First-principles data

Calculations on the (11-20) face of CaIn2 in P6_3/mmc (slab thickness = 7.3 Å) with DFT (PBEsol) (remark: doubtful: the cells may differ in a second way, such as a distortion that only some of them made, so their differences needn't come from the stated change) yield a specific surface energy of 0.8 J/m².